With r²SCAN+D3, we obtain for half-Heusler CoHfSb a K0 of 158 GPa. Calculations on rock-salt baria (Fm3̄m) with PBE0 yield a C33 of 127 GPa, a C44 of 37.2 GPa and a C66 of 37.2 GPa. Experimentally, BaO (Fm-3m) has a C44 of 35.5 GPa (single crystal, 293 K, ultrasonic). With B3LYP, we obtain for 1:2 ordered perovskite barium magnesium tantalum oxide an optical dielectric constant of 4.02. Calculations on monoclinic samarium(III) phosphate with BLYP (remark: 4f levels left out) yield a calculated band gap of 5.7 eV.